Compound & Case & Method & Remark & Energy relative to the polar form [meV per 10-atom cell] \\
\hline
CuInP$_{2}$S$_{6}$ (monolayer, structure type CuInP$_{2}$S$_{6}$) & at -4% biaxial strain, in a form with the mobile ion in the middle plane, moved towards the other metal, on the polar form's lattice & DFT (PBEsol) & not checked against measurements & 89.97 \\
CuInP2S6-type monolayer of CuInP2Se6 & in a form with the mobile ion in the middle plane, moved towards the other metal, on the polar form's lattice & r2SCAN+rVV10 & not checked against measurements & 93.56 \\